| Compound | Symmetry | Case | Functional | Remark | Density of states within about 0.2 eV of the Fermi level [states/eV per atom] |
|---|---|---|---|---|---|
| Hf$_{2}$Si(101) slab | No. 140 | 10.0 Å film | LDA | - | 0.653 |
| Ru$_{2}$NiAl$_{3}$(100) slab | No. 65 | 6.2 Å film | PBE | - | 0.735 |
| BaTl2 | P63/mmc | (10-11) surface, 8.0 Å film | PBEsol | - | 0.741 |
| rock-salt InN | Fm-3m | (110) surface, 21.4 Å film | PBE+D4 | - | 0.087 |
| NiCu$_{2}$ | No. 71 | - | r2SCAN | doubtful | 0.523 |
| TaWS$_{4}$ | No. 8 | - | PBE+D3(BJ) | - | 0.411 |
| TaWO4 | Cmmm | (100) surface, 10.5 Å film | PBEsol | - | 0.453 |
| AgCuSn(001) slab | No. 139 | 12.8 Å film | PBEsol | - | 0.345 |